First-principles data

adsorbate-free 2×1-reconstructed Si(001) surface in a 4-dimer simulation cell, reaction Si2H6(g) → SiH3* + SiH3* (dissociative adsorption; the two halves go to facing atoms of two dimer rows) at whichever two nearby dimer atoms give the lowest path (bare Si and bare Si), 1.18 nm² cell
functional: r2SCAN+rVV10
remark: a state with two lone dangling bonds may have a lower, spin-polarized form; its electronic state is in doubt
zero-point energy correction to the reaction energy from the separated reactants to the product: 0.06 eV